Computed values

[r²SCAN and r²SCAN+rVV10] ZnSnSbAs [R3m]: static relative permittivity = 17.9
[r2SCAN] tetragonal Mg2SiO4 [I-42d]: static relative permittivity = 9.2 [experiment: Mg2SiO4 (forsterite, Pnma): static permittivity 6.5 (ceramic, at 1 MHz)]
[r2SCAN] cubic Na2NiH6 [Fm-3m]: static relative permittivity = 6.8
[r2SCAN] monoclinic Ca2AsPO7 [Cm]: static relative permittivity = 7.8
[r2SCAN] monoclinic Ga2Si2O7 [C2/m]: static relative permittivity = 12.4
[r2SCAN] monoclinic KNaZnO2 [C2/c]: static relative permittivity = 13.2
[r2SCAN] monoclinic CaC2-III: static relative permittivity = 8.8
[r2SCAN] Ruddlesden–Popper NaPrTiO4: static relative permittivity = 22.5